Computed values

monoclinic hafnium oxide, Na_Hf, net spin 0 μB at charge -1 and 1 μB at charge -2 / HISS (remark: one charge is never the lowest (negative U); the carrier changes its orbital on the way; one vibration describes it poorly; the host also self-traps holes; from an extrapolated curve; such barriers missed their lab check, and real ones can be far lower) / Marcus barrier for hole capture in charge state -2 0.25 eV
c-silicon, H_i–Se_Si center, net spin 0 μB at charge +1 and 1 μB at charge 0 / HISS (remark: depends on the cell's size; such barriers missed their lab check, and real ones can be far lower) / Marcus barrier for conduction-band electron capture by the +1 charge state 0.00 eV
alpha-quartz silica in #154, Va_Si–Va_O center, net spin 0 μB at charge 0 and 1 μB at charge -1, in a metastable form at charge -1 / r²SCAN (remark: a lower electronic state was found; the carrier changes its orbital on the way; one vibration describes it poorly; such barriers missed their lab check, and real ones can be far lower) / Marcus barrier for conduction-band electron capture by the 0 charge state 0.05 eV / ΔE_b for hole capture, q = -1 (classical, from potential energy curves along the configuration coordinate) 0.03 eV / Marcus barrier for hole capture in charge state -1 0.03 eV
4H-SiC in P63mc, interstitial Ta, net spin 0 μB at charge +1 and 1 μB at charge 0 / DD-r2SCAN (remark: a lower electronic state was found; other motions may carry the capture; such barriers missed their lab check, and real ones can be far lower) / Marcus barrier for conduction-band electron capture by the +1 charge state 0.10 eV
wurtzite GaN in P63mc, Nb on Ga's site, net spin 0 μB at charge +2 and 1 μB at charge +1 / HISS (remark: such barriers missed their lab check, and real ones can be far lower) / Marcus barrier for conduction-band electron capture by the +2 charge state 0.19 eV / ΔE_b for hole capture, q = +1 (classical, from potential energy curves along the configuration coordinate) 1.15 eV / Marcus barrier for hole capture in charge state +1 1.11 eV